Calculated properties

pristine Ir(111), ordered monolayer of the thiol C2H6S (R-SH → RS* + ½ H2, R = ethyl), surface density 3.93 molecules per nm², 1 in each cell
functional: optB88-vdW on rev-vdW-DF2 geometries
remark: not checked against measurements; noisy by about 0.05 eV
substrate work function before coating: 5.77 eV

pristine Pt(111), ordered monolayer of the amine C4H11N (R-NH2 → RNH2*, R = butyl), surface density 4.28 molecules per nm², 2 in each cell
functional: optB88-vdW on rev-vdW-DF2 geometries
remark: not checked against measurements; noisy by about 0.05 eV
substrate work function before coating: 5.99 eV

pristine Al(111), ordered monolayer of the thiol C6H6S (R-SH → RS* + ½ H2, R = phenyl), surface density 4.84 molecules per nm², 2 in each cell
functional: rev-vdW-DF2
remark: not checked against measurements
substrate work function before coating: 4.24 eV